Simulation summary

According to r2SCAN meta-GGA, a (0 1 0)-oriented surface of triclinic ReSn6La17O36 (P1, #1) (remark: perhaps lowered by a distortion) has a surface energy of 0.71 J/m2.

At the r2SCAN meta-GGA level, orthorhombic Y2Ba2O5 (Pbam, #55) shows a volume of 17.9 Å³/atom.

According to r²SCAN, against HSE06's band edges, copper replacing magnesium in wurtzite-derived Mg2PN3 has a defect's donor level, below the conduction-band bottom of 4.55 eV, a defect's acceptor level, above the valence-band top of 1.80 eV and a defect's deepest level, from the nearer band edge of 1.80 eV.

At the r²SCAN+rVV10 level, a (0 1 0)-oriented surface of monoclinic CdHg2Te3 (Cc, #9) (remark: perhaps lowered by a distortion) shows a surface energy of 0.31 J/m2.

At the revTPSS level, half-Heusler BiPtDy shows a volume of 24.5 Å³/atom.

At the r²SCAN+rVV10, without spin-orbit coupling, averaged at 300 K, over all directions level, orthorhombic ZnMg2S3 (Cmc21, #36) shows a mean hole mass of 1.41 mₑ.

According to r2SCAN meta-GGA, tetragonal Al8Cu4Y (I4/mmm, #139) has a spin polarisation of the current, negative for the minority spin of 0.00 %, a lowest plasma frequency of any direction of 4.38 eV, a highest plasma frequency of any direction of 4.47 eV, a resistivity times mean free path of 17.7 10⁻¹⁶ Ω m², a resistivity times mean free path, along the best axis of 17.0 10⁻¹⁶ Ω m² and a resistivity times mean free path, along the worst axis of 18.1 10⁻¹⁶ Ω m².

According to r2SCAN meta-GGA, a neutral gallium vacancy in defect chalcopyrite cadmium gallium selenide (in the gallium-rich limit) has a formation energy of 3.71 eV.